crystal; space group; case; method; remark; result
a-In-Zn-O (cation ratio In:Zn = 1:3); -; "O atom (bonded to 4 Zn; 3.56 Å from the defect) at interstitial H (charge -1; as a hydroxyl; nearest metals Zn at 2.2 Å, Zn at 2.4 Å, Zn at 2.5 Å, Zn at 2.5 Å and Zn at 2.6 Å)"; LAK on r²SCAN geometries; "such values missed their lab check; a learned potential made the glass; it may ionize in a larger cell; metals trap two of the electrons, and in HSE06 such forms are almost never as stable as charge +1"; C_Q(¹⁷O) 3.25 MHz
clean Rh(111); -; band of the C-O stretch of CO bonded to Ni (one mode per cell) at the reacting site after the step Ni(CO)4 → Ni(CO)3* + CO*, 1.0 nm² cell; r²SCAN+rVV10; "not checked against measurements; the product may have lower forms"; out-of-plane IR intensity per cell 480 km/mol
a-In-Zn-O (cation ratio In:Zn = 2:1); -; "Zn atom (bonded to 4 O; 3.97 Å from the defect) at an O vacancy holding one H (charge -1; as H on metal; the missing O was bonded to 3 In; nearest metals In at 1.7 Å, In at 2.3 Å, In at 2.5 Å, In at 3.0 Å and In at 3.0 Å)"; HSE06 on r²SCAN geometries; "such values missed their lab check; a learned potential made the glass; the structure isn't a minimum in HSE06; it may ionize in a larger cell; metals trap two of the electrons, and in HSE06 such forms are almost never as stable as charge +1"; C_Q (e²qQ/h) of ⁶⁷Zn -20.3 MHz
gallium(III) arsenide (GaAs); F-43m, cubic; selenium on the arsenic sublattice at the As-core Lomer dislocation, Burgers vector 1/2⟨110⟩, line along ⟨110⟩, glide plane (001), core structure: 5/7 ring, one defect per 16.0 Å of line; dielectric-dependent r²SCAN hybrid on r²SCAN geometries; "the same calculation in r2SCAN missed its lab check in Si; may be much too strong, as the cell's other dislocations add to the shear; includes the potential of a charged line, which depends on the cell; the crystal between the cell's cores is strongly sheared"; defect–dislocation interaction energy at defect charge q = +1, with attraction counted as positive 0.04 eV
diffusion of the substitutional Cu–V_Ru complex along the [1-10]-axis Σ3 (111) symmetric tilt grain boundary of RuAl (CsCl type); -; -; GGA-PBEsol; not checked against measurements; "migration activation energy E_a,m parallel to [1-10] 2.71 eV; migration activation energy E_a,m parallel to [11-2] 2.71 eV; lowest activation energy for migration along the boundary minus that in the bulk 0.36 eV; migration barrier in the easiest direction minus the bulk's, plus the segregation energy -0.59 eV"
P6_3mc AlN with a substitutional Se_N concentration of 6.7×10²⁰ cm⁻³ (1.39% of N sites); -; periodic array of neutral dopants, at the undoped r2SCAN lattice, site symmetry m, no spin-orbit coupling; r²SCAN; "not checked against measurements; other states lie between the host-like edges"; theoretical doped-supercell band gap (filled to empty bands, sampled k-points) 0.879 eV
bare β-Si3N4(0001); -; "C atom (in C6H18N3Si; bonded to 3 H and N; C-N 1.49 Å) of reacted SiH(NMe2)3 (split into C6H18N3Si (on N and Si) and H (on N)), coverage 0.67 per nm²"; PBEsol ΔSCF on r²SCAN+rVV10 geometries; "its lab check passed, but had no case like this; the surface is metastable, as it has a lower form; other products may be lower"; C 1s BE (vs. E_vac of the adsorbate-free surface, one-point calibration to experiment) 290.52 eV
hydroxylated monoclinic HfO2(001) (bridging OH density 7.6 nm⁻²); -; band of the O-H stretch of weakly hydrogen-bonded OH bonded to two Hf (one mode per cell) at the reacting site before the step O-H* + O-MoO2Cl* → (O)2MoO2* + HCl (earlier: MoO2Cl2 binds at O-H and loses Cl as HCl), 1.1 nm² cell; r²SCAN+rVV10; not checked against measurements; out-of-plane IR intensity per cell 33 km/mol
polar orthorhombic (Pca21) Hf0.5Zr0.5O2 with Er on 6.25% of the cation sites and compensating vacancies on 1.56% of the O sites; -; (001) film at +2% biaxial strain, one quasi-random Hf15Zr15Er2O63 cell, lowest unconstrained path found for polarization reversal in 32 formula units; r²SCAN+rVV10; "not checked against measurements; the path passes a structure below both polar states; may be too low; its saddle is one of uniform reversal"; energy barrier for polarization reversal 12.3 meV per formula unit
reaction SiH3Cl* → SiH3* + Cl* on Si-terminated IrSi(011) (axes b < a < c) precovered with 5.1 F per nm²; -; 1.57 nm² cell; harmonic transition-state theory on rev-vdW-DF2; this method missed its lab check on clean surfaces' barriers; "base-10 logarithm of the per-site reverse rate constant in s⁻¹ at 300 °C and unit coverages -8.6; log10 of the reactive sticking coefficient at 300 °C, neglecting site blocking by the layer -13.6"
a-In–Ga–Zn–O with cation ratio In:Ga:Zn = 2:1:3; -; "O atom (bonded to 2 In and 1 Ga; 3.95 Å from the defect) at interstitial H (charge +1; as a hydroxyl; nearest metals Zn at 2.4 Å, Zn at 2.5 Å, In at 2.5 Å, Ga at 2.7 Å and In at 2.7 Å)"; HSE06 on r²SCAN geometries; "such values missed their lab check; a learned potential made the glass; includes a lasting rearrangement of the glass"; C_Q(¹⁷O) 4.42 MHz
Hf0.5Zr0.5O2 in the antipolar Pbca structure, dual-substituted on the cation sublattice with 6.25% Ge and 6.25% Ce; -; stress-free, one quasi-random Hf14Zr14Ge2Ce2O64 cell; r²SCAN; not checked against measurements; theoretical band-gap energy (counting any defect levels) 2.20 eV
the reaction Al(N(CH3)2)3* → Al(N(CH3)2)2* + N(CH3)2* on Al-terminated θ-CuAl2(001) precovered with 3.3 (Cp) per nm²; -; 1.83 nm² cell; RPBE//rev-vdW-DF2; "the surface itself rearranges; the layer rearranges into a higher form than its reference, and a lower one may exist; the search may have missed a lower arrangement of the layer; it binds differently on the clean surface"; change in transition-state energy from the clean surface, with both energies relative to the gas 3.40 eV
InGaZnO4; P2/m; W on In's site next to a vacancy of Ga, Ga and Zn ordered in rows, charge -1, spin 1/2, on the In site with 6 O at a mean 2.19 Å, about C1 symmetry, nucleus: Ga with 5 O at 1.85 to 2.15 Å, 3.67 Å from the atom with the most spin; HSE; "sensitive to the k-mesh; the isotropic part lacks core polarization"; "Fermi contact term for ⁶⁹Ga 26.8 MHz; axial hyperfine coupling constant b of ⁶⁹Ga (with A∥ = a + 2b) 1.19 MHz"
hydrogen-terminated germanium (111) with one Ge-H bond per top-layer atom; -; "etch step (*Ge)GeH3 → *GeH + GeH2(g) (GeH2 leaving; once the site has reacted with 2 H2), 1.25 nm² cell"; r²SCAN+rVV10; the saddle covers only part of the step; "change in the slab's outward dipole per simulation cell on going from the unreacted surface to the saddle point 0.01 e Å; net charge on the reacting H atom at the transition state from Hirshfeld population analysis -0.04 e"
fourth transition state in the aqueous cleavage of the Si-N bond of Si(OSiH3)2(NH2)-NHSiH3 (a cluster model of silicon oxynitride) by HF with HCl; -; "3 further explicit waters, etchant at 1 mol/L, its parts already together, associative path; at this point: Si-N breaks"; ωB97M-V/SMD//B3LYP-D4; -; "WBI of the Si–N bond to the leaving group 0.03; charge of the central Si in Knizia's intrinsic atomic orbital scheme 1.92 e; intrinsic atomic orbital (IAO) charge of the departing nitrogen -1.03 e"